Calculated properties

| compound | space group | case | method | result |
|---|---|---|---|---|
| Pd7Ca3Si4(001) surface | C2/m | outermost layer a half-occupied layer of Si, subsurface PdSi | r2SCAN meta-GGA | work function 3.92 eV |
| 15R-SiC | R3m | Al on C's site, site 3a at 0 0 0.05, in the growth that favours it most | r²SCAN with HSE06 band edges | formation energy with Fermi level at valence band top (charge +2) 4.96 eV; formation energy with Fermi level at valence band top (charge +1) 5.88 eV |